DFT results

the PdTi₂Si₂ (100) surface (P4/mbm, tetragonal) (9.3-Å-thick slab) was studied in HSE, where its density of electronic states g(E) within roughly 0.2 eV on either side of the Fermi level equals 0.527 states/eV per atom.

Within r²SCAN+D3(BJ), a neutral Ti vacancy in TiAl2Cl8 (C2/c) (44-atom cell) is found to have a net magnetic moment of the simulation cell (spin only) of 4 μ_B and a largest on-site spin moment of 1.439 μ_B.